Calculated properties

Compound & System & Method & Remark & Potential jump when doped with 3×10¹³ h⁺/cm² [mV] & Potential jump when doped with 1×10¹³ h⁺/cm² [mV] & Potential jump when doped with 0.3×10¹³ h⁺/cm² [mV] & Potential jump at n = p = 0 [mV] & Step in electrostatic potential with 0.3×10¹³ excess electrons per cm² [mV] & Step in electrostatic potential with 1×10¹³ excess electrons per cm² [mV] \\
\hline
a 3-layer stack of MoS2 in AbA CaC AbA stacking & sites lettered from the bottom, anions in capitals, doped by two symmetric gates, carriers at 300 K, atoms held fixed, steps are vacuum above minus below, each extrapolated to the plane midway between the outermost atoms & rev-vdW-DF2 with spin-orbit coupling & the same calculation in r2SCAN+rVV10 missed its lab check & 0.0 & 0.0 & 0.0 & 0.0 & 0.0 & 0.0 \\